PtS2/Al2Te3 heterobilayer with polar α-In2Se3-type Al2Te3, 2×2 on √3×√3 R30°, polar layer lattice-matched by strain and polarized toward PtS2, contact on its tetrahedral side; rev-vdW-DF2 (remark: not checked against measurements; rough, as the gap is nearly or fully closed); valence band maximum with respect to the top-surface vacuum level -4.818 eV; conduction band minimum relative to the top vacuum level -4.808 eV
an antiparallel bilayer of GeI2 in AbC AcB stacking, sites lettered from the bottom, anions in capitals; rev-vdW-DF2 with spin-orbit coupling (remark: not checked against measurements); VBM energy at 0.20 of the way from Γ to K, with the vacuum level above the slab set to zero -5.832 eV; contribution of layer 1 from the bottom to the valence band maximum 51 %; contribution of layer 2 from the bottom to the valence band maximum 49 %; conduction band minimum at Γ relative to the top vacuum level -3.963 eV; layer 1 contribution to the CBM (layers counted from the bottom) 48 %; layer 2 contribution to the CBM (layers counted from the bottom) 52 %
SnSe2/In2Te3 heterobilayer with polar α-In2Se3-type In2Te3, 2×2/√3×√3 stacking, 30° rotation, mismatch taken up by the polar layer, its sixfold-coordinated side facing SnSe2 and its dipole pointing away; r²SCAN+rVV10 (remark: not checked against measurements); valence band maximum relative to the vacuum above (at 0.50 of the way from Γ to K in the supercell's folded zone) -5.971 eV; contribution of layer 1 from the bottom to the valence band maximum 100 %; contribution of layer 2 from the bottom to the valence band maximum 0.00 %; lowest conduction band energy (at Γ of the folded supercell zone) minus the top vacuum energy -5.269 eV; layer 1 contribution to the CBM (layers counted from the bottom) 1 %; layer 2 contribution to the CBM (layers counted from the bottom) 99 %
bilayer of H-MoSeTe (Se-Mo-Te from the bottom) in AbA CaC stacking, bottom-up stacking notation, uppercase anions; DFT (LDA) (remark: not checked against measurements); valence band maximum with respect to the top-surface vacuum level -4.444 eV; conduction band minimum relative to the top vacuum level -3.680 eV
parallel bilayer of GaSe-type AlS on GaS in AbbA BccB stacking, stacking written from the bottom layer up, anion sites capitalized, lattice mismatch fully accommodated by strain; rev-vdW-DF2 with spin-orbit coupling (remark: not checked against measurements); VBM energy at 0.20 of the way from Γ to K, with the vacuum level above the slab set to zero -6.163 eV; contribution of layer 1 from the bottom to the valence band maximum 55 %; contribution of layer 2 from the bottom to the valence band maximum 45 %; M-valley conduction band edge Ec relative to the vacuum level on the upper side -4.333 eV; layer 1 contribution to the CBM (layers counted from the bottom) 9 %; layer 2 contribution to the CBM (layers counted from the bottom) 91 %
a bilayer of HfSSe (Se-Hf-S from the bottom) on ZrS2 in AbC AbC stacking, sites lettered from the bottom, anions in capitals, strained to a common lattice; rev-vdW-DF2 (remark: not checked against measurements); valence band maximum with respect to the top-surface vacuum level -5.905 eV; conduction band minimum relative to the top vacuum level -5.440 eV
monolayer MgCl2 on monolayer PtS2 (parallel, AbC AbC stacking), stacking written from the bottom layer up, anion sites capitalized, lattice mismatch fully accommodated by strain; HSE06 on r²SCAN+rVV10 geometries (remark: not checked against measurements); VBM energy at 0.40 of the way from Γ to K, with the vacuum level above the slab set to zero -6.852 eV; contribution of layer 1 from the bottom to the valence band maximum 98 %; contribution of layer 2 from the bottom to the valence band maximum 2 %; conduction band edge position Ec relative to the upper vacuum level, at 0.46 of the way from the zone center to M -4.239 eV; layer 1 contribution to the CBM (layers counted from the bottom) 99 %; layer 2 contribution to the CBM (layers counted from the bottom) 1 %
a bilayer of ZrSSe (S-Zr-Se from the bottom) on PtSe2 in AbC BcA stacking, sites lettered from the bottom, anions in capitals, strained to a common lattice; DFT (LDA) (remark: not checked against measurements); valence band maximum with respect to the top-surface vacuum level -5.967 eV; conduction band minimum relative to the top vacuum level -5.463 eV
bilayer of GaSe-type Ga2SSe (S-Ga-Ga-Se from the bottom) on PtSe2 in AbC BaaB stacking, stacking written from the bottom layer up, anion sites capitalized, lattice mismatch fully accommodated by strain; optB86b-vdW (remark: not checked against measurements); valence band maximum with respect to the top-surface vacuum level -5.379 eV; conduction band minimum relative to the top vacuum level -4.136 eV
bilayer WSSe with the Se–Se interface (S–W–Se/Se–W–S) and AbA BcB stacking, out-of-plane pressure of 4 GPa, stacking labeled bottom to top, anions in uppercase; r²SCAN+rVV10 (remark: not checked against measurements); E_VBM(Γ) − E_vac (top side) -5.706 eV; contribution of layer 1 from the bottom to the valence band maximum 44 %; contribution of layer 2 from the bottom to the valence band maximum 56 %; E_CBM at K w.r.t. the vacuum above the top surface -4.298 eV; layer 1 contribution to the CBM (layers counted from the bottom) 100 %; layer 2 contribution to the CBM (layers counted from the bottom) 0.00 %
a bilayer of GaSe-type GaInS2 (S-In-Ga-S from the bottom) on ZrS2 in AbC BccB stacking, sites lettered from the bottom, anions in capitals, strained to a common lattice; r²SCAN+rVV10 (remark: not checked against measurements); VBM energy at 0.24 of the way from Γ to K, with the vacuum level above the slab set to zero -6.285 eV; contribution of layer 1 from the bottom to the valence band maximum 26 %; contribution of layer 2 from the bottom to the valence band maximum 74 %; M-valley conduction band edge Ec relative to the vacuum level on the upper side -4.853 eV; layer 1 contribution to the CBM (layers counted from the bottom) 99 %; layer 2 contribution to the CBM (layers counted from the bottom) 1 %
WSi2N4/WSi2N4 bilayer at 0° twist in AbBcBbA BcCaCcB registry, out-of-plane pressure of 2 GPa, stacking labeled bottom to top, anions in uppercase; rev-vdW-DF2 with spin-orbit coupling (remark: not checked against measurements); E_VBM(Γ) − E_vac (top side) -5.106 eV; contribution of layer 1 from the bottom to the valence band maximum 94 %; contribution of layer 2 from the bottom to the valence band maximum 6 %; E_CBM at K w.r.t. the vacuum above the top surface -3.302 eV; layer 1 contribution to the CBM (layers counted from the bottom) 0.00 %; layer 2 contribution to the CBM (layers counted from the bottom) 100 %
bilayer of MoSiGeN4 (N-Si-N-Mo-N-Ge-N from the bottom) on MoSi2N4 in AbBcBbA BcCaCcB stacking, stacking written from the bottom layer up, anion sites capitalized, lattice mismatch fully accommodated by strain; optB86b-vdW (remark: not checked against measurements); valence band maximum with respect to the top-surface vacuum level -5.866 eV; conduction band minimum relative to the top vacuum level -4.469 eV
bilayer of GaSe-type GaInS2 (S-Ga-In-S from the bottom) on SnS2 in AbC AbbA stacking, stacking written from the bottom layer up, anion sites capitalized, lattice mismatch fully accommodated by strain; DFT (LDA) (remark: not checked against measurements); valence band maximum with respect to the top-surface vacuum level -6.627 eV; conduction band minimum relative to the top vacuum level -5.764 eV
monolayer of In2S2Se adopting the α-In2Se3 structure, layer sequence Se–In–S–In–S from top to bottom, optimized from a polar initial structure, lower metal tetrahedrally and upper metal octahedrally coordinated; DFT (LDA) (remark: not checked against measurements; another form is lower than the polar one); valence band maximum with respect to the top-surface vacuum level -6.389 eV; conduction band minimum relative to the top vacuum level -5.937 eV
bilayer of GaSe-type Ga2SeTe (Se-Ga-Ga-Te from the bottom) on SnSe2 in AbC AbbA stacking, stacking written from the bottom layer up, anion sites capitalized, lattice mismatch fully accommodated by strain; DFT (LDA) (remark: not checked against measurements; rough, as the gap is nearly or fully closed); valence band maximum with respect to the top-surface vacuum level -5.005 eV; conduction band minimum relative to the top vacuum level -4.982 eV